## AuIn3Sn4 (space group C2/m)
PBE results
mean distance from the In site to its 8 nearest neighbours: 3.241 Å

## GaInAsSb (space group C2/m)
PBEsol results
mean distance from the In site to its 8 nearest neighbours: 2.979 Å